Computed values

niobium nitride Nb2N (space group P-31m, no. 162), interstitial H atom (H_i), another low site, H next to 6 Nb and 2 N, 2.17 Å from the nearest ideal Nb site by PBEsol on rescaled r2SCAN geometries (remark: not checked against measurements) -> relative energy E_rel with respect to the site most favoured by r2SCAN (H with 6 Nb and 2 N neighbours, no zero-point correction) 0.04 eV
titanium silicide TiSi2 (space group Cmcm, no. 63), interstitial H atom (H_i), another low site, H next to 2 Si and 3 Ti, 1.77 Å from the nearest ideal Si site by PBEsol on rescaled r2SCAN geometries (remark: not checked against measurements) -> relative energy E_rel with respect to the site most favoured by r2SCAN (H with 2 Si and 2 Ti neighbours, no zero-point correction) 0.01 eV
NiAl intermetallic (space group Pm-3m, no. 221), interstitial C atom (C_i), another low site, C next to 2 Al and 4 Ni, 1.43 Å from the nearest ideal Al site by RPBE on rescaled r2SCAN geometries (remark: not checked against measurements) -> relative energy E_rel with respect to the site most favoured by r2SCAN (C with 2 Ni and 4 Al neighbours, no zero-point correction) 0.00 eV
rhodium silicide RhSi (space group Pnma, no. 62), interstitial H atom (H_i), another low site, H next to 2 Rh and 2 Si, 1.55 Å from the nearest ideal Rh site by PBEsol on rescaled r2SCAN geometries (remark: not checked against measurements) -> relative energy E_rel with respect to the site most favoured by r2SCAN (H with 3 Rh and 3 Si neighbours, no zero-point correction) 0.15 eV
Hf (space group P6_3/mmc, no. 194), interstitial H atom (H_i), another low site, H next to 6 Hf, 2.23 Å from the nearest ideal Hf site by RPBE on rescaled r2SCAN geometries (remark: not checked against measurements) -> energy relative to the most stable r2SCAN site (H with 4 Hf neighbors) excluding zero-point energy 0.12 eV
AuAl2 intermetallic (space group Fm-3m, no. 225), interstitial H atom (H_i), another low site, H next to 1 Au and 2 Al, 1.56 Å from the nearest ideal Al site by PBEsol on rescaled r2SCAN geometries (remark: not checked against measurements) -> relative energy E_rel with respect to the site most favoured by r2SCAN (H with 1 Au and 2 Al neighbours, no zero-point correction) 0.02 eV
Al3Sc intermetallic (space group Pm-3m, no. 221), interstitial H atom (H_i), another low site, H next to 3 Al and 1 Sc, 1.72 Å from the nearest ideal Al site by PBEsol on rescaled r2SCAN geometries (remark: not checked against measurements) -> relative energy E_rel with respect to the site most favoured by r2SCAN (H with 2 Al and 2 Sc neighbours, no zero-point correction) 0.06 eV
tantalum nitride Ta2N (space group P-31m, no. 162), interstitial Cl atom (Cl_i), another low site, Cl next to 6 Ta and 8 N, 2.16 Å from the nearest ideal Ta site by RPBE on rescaled r2SCAN geometries (remark: not checked against measurements; the lowest interstitial has a host atom off its site, which may take a high barrier to reach) -> ΔE without ZPE vs. the lowest-energy r2SCAN site (Cl next to 6 Ta and 1 N, host N off-lattice) 0.17 eV
W (space group Pm-3n, no. 223), interstitial H atom (H_i), another low site, H next to 4 W, 1.75 Å from the nearest ideal W site by r2SCAN+rVV10 on rescaled r2SCAN geometries (remark: not checked against measurements) -> energy relative to the most stable r2SCAN site (H with 4 W neighbors) excluding zero-point energy 0.09 eV
Ti (space group P6_3/mmc, no. 194), interstitial H atom (H_i), another low site, H next to 4 Ti, 1.76 Å from the nearest ideal Ti site by DFT-r2SCAN (remark: not checked against measurements) -> energy relative to the most stable r2SCAN site (H with 6 Ti neighbors) excluding zero-point energy 0.08 eV
CuAl2 intermetallic (space group I4/mcm, no. 140), interstitial I atom (I_i), another low site, I takes a site of Al and pushes that atom out, I next to 4 Cu and 12 Al, host Al displaced off the lattice sites, 0.18 Å from the nearest ideal Al site by DFT-r2SCAN (remark: not checked against measurements; the small cell strains the interstitial, raising its energy) -> relative energy (above r2SCAN's most stable site, which has I next to 8 Al and 4 Cu, host Al displaced off the lattice sites; without zero-point energy) 0.04 eV
Rh (space group Fm-3m, no. 225), interstitial I atom (I_i), another low site, I takes a site of Rh and pushes that atom out, I next to 9 Rh, host Rh displaced off the lattice sites, 0.56 Å from the nearest ideal Rh site by PBEsol on rescaled r2SCAN geometries (remark: not checked against measurements; the small cell strains the interstitial, raising its energy) -> energy relative to the most stable r2SCAN site (I with 6 Rh neighbors) excluding zero-point energy 0.10 eV